[DFT (r2SCAN)] scandium orthovanadate (P2/c): formation enthalpy = -3.10 eV/atom
[DFT (r2SCAN)] BiBeRuO5 (P-1): net magnetic moment μ = 0.00 Bohr magnetons per atom
[hybrid DFT (HSE06)] NiFe2SiO6 (P-1): computed band gap = 3.48 eV
[DFT (r2SCAN)] KTiCd5 (P-1): mean atomic volume = 26.6 A^3/atom
[DFT (r2SCAN)] ZrNb2O7 (C2/c): net magnetic moment μ = 0.00 Bohr magnetons per atom
[r²SCAN+DMFT at 600 K with a fixed double counting] manganese disulphide (P21/m), double counting: fixed, bands: r2scan, kelvin: 600: magnetic-ion share of the DMFT DOS at the gap edge where that share is smaller (0 if gapless or if a wide band sets the gap) = 0.00 %
[DFT (r2SCAN)] La3Hf4N3 (P312): mean atomic volume = 20.5 A^3/atom
[DFT (r2SCAN)] InGeSi (Cmcm): mean atomic volume = 23.1 A^3/atom